formula, symmetry, system, method, remark, result
tetragonal ScNi2Al, No. 123, -, mBEEF, -, D(E) averaged from about 0.2 eV below to about 0.2 eV above E_F 0.629 states/eV per atom; mean Fermi velocity ⟨v_F⟩ 4.560 10⁵ m/s
cubic Mg2ScPd, No. 216, -, DFT-PBEsol, -, D(E) averaged from about 0.2 eV below to about 0.2 eV above E_F 0.860 states/eV per atom; mean Fermi velocity ⟨v_F⟩ 3.551 10⁵ m/s; modulus of rigidity (Hill average) 26.52 GPa; isotropic Young's modulus in the Voigt–Reuss–Hill (VRH) scheme 71.17 GPa; C11 92.45 GPa; C12 66.25 GPa
CdSnZn2Te4, C2/m, -, DFT-PBEsol, -, D(E) averaged from about 0.2 eV below to about 0.2 eV above E_F 0.169 states/eV per atom
tetragonal Pd5SnSi, No. 123, -, DFT-PBEsol, -, D(E) averaged from about 0.2 eV below to about 0.2 eV above E_F 0.140 states/eV per atom
orthorhombic Ti2MoSi6, No. 21, -, rSCAN, -, D(E) averaged from about 0.2 eV below to about 0.2 eV above E_F 0.274 states/eV per atom
SrRu2GeAs, I4mm, "+3% biaxial strain in the (001) plane, other dimensions held", HISS, -, D(E) averaged from about 0.2 eV below to about 0.2 eV above E_F 0.339 states/eV per atom; strain energy 31.41 meV per atom; average in-plane stress (tensile positive) 8.363 GPa
cubic MgZr3N, No. 221, -, MS2, -, D(E) averaged from about 0.2 eV below to about 0.2 eV above E_F 0.456 states/eV per atom
monoclinic La2Ag3In, No. 8, -, r2SCAN+D3(BJ), -, D(E) averaged from about 0.2 eV below to about 0.2 eV above E_F 0.651 states/eV per atom
hexagonal Mg5Li, No. 189, with the lattice vectors of Mg5Zn, vdW-DF3-opt1, -, D(E) averaged from about 0.2 eV below to about 0.2 eV above E_F 0.326 states/eV per atom
tetragonal Mn2CdSi, No. 123, -, DFT-HSE06, -, D(E) averaged from about 0.2 eV below to about 0.2 eV above E_F 0.356 states/eV per atom; spin polarization near the Fermi level -34.05 %; maximum site-projected spin moment 4.263 μB
BaAu3Ga, I4mm, on the lattice of BaAu3Si, r2SCAN+SOC, -, D(E) averaged from about 0.2 eV below to about 0.2 eV above E_F 0.454 states/eV per atom
Ti2CSi, Imm2, -, r2SCAN+rVV10+SOC, "doubtful: the cells may differ in a second way, such as a distortion that only some of them made, so their differences needn't come from the stated change", D(E) averaged from about 0.2 eV below to about 0.2 eV above E_F 0.814 states/eV per atom; mean Fermi velocity ⟨v_F⟩ 2.159 10⁵ m/s